crystal, space group, case, method, result
Ga3 Mo2 Ta4 Zn1, Amm2, -, r2SCAN, density of states within about 0.4 eV of the Fermi level 0.304 states/eV per atom
Mo1 Nb1 P3 Ta1, P3m1, "nitrogen substitutional on phosphorus (N_P) (next to 3 Nb and 3 Ta), site fraction 1/12", PBEsol, density of states within about 0.4 eV of the Fermi level 0.358 states/eV per atom
Ca1 Fe1 O8 Pt1 Sr3, Amm2, -, r2SCAN, density of states within about 0.4 eV of the Fermi level 0.295 states/eV per atom; spin polarisation near the Fermi level 4.35 %; largest spin moment on one atom 3.381 μB
Fe3 La2, P-3m1, -, r2SCAN, density of states within about 0.4 eV of the Fermi level 0.950 states/eV per atom; spin polarisation near the Fermi level -23.61 %; largest spin moment on one atom 2.612 μB